Computed values

Compound & Space group & Functional & Density [g/cm³] & Energy above competing phases [meV/atom] & Cohesive energy [eV/atom] & experiment \\
\hline
nickel sulfate & Cmcm & r²SCAN & 4.03 & -97 & 4.57 & density 4.01 g/cm³ (orthorhombic (I), X-ray density, X-ray diffraction) \\